Computed values

PBEsol gives SnZnSi2O6 [C2/c, #15] ((100)-plane biaxial strain: +0.75%) an electron band mass of 1.05 mₑ.

PBEsol predicts that Sc3InN4 [C2/m] (+1% biaxial strain in the (001) plane) has a maximum first-shell bond length around indium of 2.338 Å and a relative change in the (001) interplanar spacing of -0.625 %.

LDA gives CsGaOSe [Pmm2] a V/N of 24.4 Å³ per atom.

PBE gives SiGe3O8 [P3m1, #156] a calculated energy band gap of 2.81 eV.

r²SCAN gives an isolated sheet of NbSSe (isotropic in-plane strain of -1%) an electronic DOS in a window of about ±0.2 eV centered on the Fermi energy of 0.892 states/eV per atom.

r²SCAN predicts that In4Sb3P [P-43m] (remark: without LO-TO splitting) has a highest phonon wavenumber at q = 0 (without LO–TO splitting) of 274 cm⁻¹.

r²SCAN predicts that Au3Cd [Fm-3m] (remark: doubtful) has a Fermi velocity averaged over the Fermi surface of 14.60 10⁵ m/s.

PBE+D3(BJ) gives Ga8Se5S3 [P3m1] a formation enthalpy of -0.62 eV per atom.